Simulation summary

When a neutral N self-interstitial (N_i) in trigonal TaMoN2 [#164] (relative to the pure elements, supercell of 36 atoms) is calculated with LDA, the E_f is 2.77 eV. When a neutral Hf interstitial in Hf3ZrO8 [I-42m] (24-atom cell, from the pure elements) is calculated with PBE (remark: doubtful: it includes the strain energy of another functional's geometry), the E_f is 4.07 eV. When a neutral Ti vacancy in cubic SrTiO3 [Pm-3m] (40-atom cell, from the pure elements) is calculated with r2SCAN (remark: doubtful: it includes the strain energy of another functional's geometry), the E_f is 16.13 eV. When a neutral Sb-site vacancy (VSb) (site 1 of 3) in monoclinic BiSb3Se3Te3 [#8] (relative to the pure elements, supercell of 30 atoms) is calculated with PET-OMat-S+D3(BJ) (machine-learned potential), the E_f is 1.51 eV. We ran SevenNet-l3i5 (machine-learned potential) on a neutral S-on-Se antisite in CuGaSSe [Cc] (under +0.75% of biaxial strain in the (001) plane ({001} on the underlying tetragonal axes), 32-atom cell, from the pure elements) and found that its E_f is -0.14 eV. When neutral antisite Cd on the Li sublattice (CdLi) (next to 8 Li) in cubic Li3Cd [#225] (Li-rich limit, 32-atom supercell) is calculated with PBEsol, the E_f is 0.34 eV. When a neutral C-site vacancy (VC) (next to 3 Hf and 3 Zr) in rhombohedral Hf3ZrC4 [#166] (relative to the pure elements, supercell of 32 atoms) is calculated with PW91 (remark: doubtful: it includes the strain energy of another functional's geometry), the E_f is 1.45 eV. When a neutral Li interstitial (Li_i) in wurtzite cadmium(II) sulfide [#186] (Cd-rich limit, 36-atom supercell) is calculated with PBE, the E_f is -0.07 eV. When a neutral Ga-site vacancy (VGa) (site 3 of 4) in trigonal Ga4AsSb3 [#156] (relative to the pure elements, supercell of 32 atoms) is calculated with PET-OMat-S (machine-learned potential), the E_f is 1.83 eV. We ran PBE on a neutral Si-site vacancy (VSi) (next to 3 Ge and 1 Si) in rhombohedral GeSi3 [#166] (Ge-rich limit, 32-atom supercell) and found that its E_f is 2.40 eV. We ran PET-OMAD-S (machine-learned potential) on a neutral Te-site vacancy (VTe) (site 3 of 4) in orthorhombic WMo3Te8 [#44] (relative to the pure elements, supercell of 24 atoms) (remark: doubtful: it includes the strain energy of another functional's geometry) and found that its E_f is 3.09 eV. We ran PBEsol on a neutral S vacancy in S [P3121] (24-atom cell, from the pure elements) and found that its E_f is 1.17 eV. We ran PBE on a neutral Ga-site vacancy (VGa) (next to 8 Ga, 1 Nb and 3 Ta) in monoclinic TaNbGa6 [#12] (relative to the pure elements, supercell of 24 atoms) and found that its E_f is 1.11 eV. When a neutral Zn-site vacancy (VZn) in orthorhombic Cd3ZnTe2Se2 [#35] (relative to the pure elements, supercell of 32 atoms) is calculated with MACE-MPA-0+D3(BJ) (machine-learned potential), the E_f is 1.53 eV. When neutral antisite Al on the Cu sublattice (AlCu) in rhombohedral CuAl7 [#166] (Al-rich limit, 32-atom supercell) is calculated with MACE-MPA-0 (machine-learned potential), the E_f is 0.18 eV. We ran r2SCAN+rVV10 on a neutral S-site vacancy (VS) (site 2 of 3) in trigonal Sn2S3Te [#156] (relative to the pure elements, supercell of 24 atoms) (remark: doubtful: it includes the strain energy of another functional's geometry) and found that its E_f is 2.01 eV. When a neutral O interstitial (O_i) in delta′-dititanium nitride (Ti-rich limit, 30-atom supercell) is calculated with PBEsol, the E_f is -4.99 eV. When a neutral Sb-site vacancy (VSb) (site 1 of 2) in a sheet of GeSb2Te4 (GST-124) (relative to the pure elements, supercell of 28 atoms) is calculated with LDA (remark: doubtful: it includes the strain energy of another functional's geometry), the E_f is 1.06 eV. When a neutral Si-site vacancy (VSi) (site 2 of 2) in orthorhombic GeSi3O8 [#65] (relative to the pure elements, supercell of 24 atoms) is calculated with LDA (remark: doubtful: it includes the strain energy of another functional's geometry), the E_f is 14.91 eV. We ran PBE on a neutral W-site vacancy (VW) in cubic Rb2WCl6 [#225] (relative to the pure elements, supercell of 36 atoms) and found that its E_f is 2.35 eV. When a neutral Ta-site vacancy (VTa) in M'-yttrium orthotantalate (relative to the pure elements, supercell of 24 atoms) is calculated with r2SCAN (remark: doubtful: it includes the strain energy of another functional's geometry), the E_f is 18.31 eV. When a neutral O vacancy (5-fold site) in SrBe3O4 [P-62c] (48-atom cell, from the pure elements) is calculated with PBE, the E_f is 6.74 eV. We ran PW91 on a neutral S vacancy (next to 2 Sn and 1 Ti) in HfTiSn2S8 [C2/m] (24-atom cell, from the pure elements) (remark: doubtful: it includes the strain energy of another functional's geometry) and found that its E_f is 0.85 eV. When a neutral Ge vacancy (site 2 of 3) in Ge5C [I-4m2] (30-atom cell, Ge-rich) is calculated with SevenNet-l3i5 (machine-learned potential), the E_f is 0.44 eV.